DFT results

## InSb-I, substitutional P on the In site
DD-RSH-CAM results
distance from the P atom to its nearest neighbour, Sb (charge +2): 2.64 Å
displacement of the P atom from the lattice site (charge +2): 0.01 Å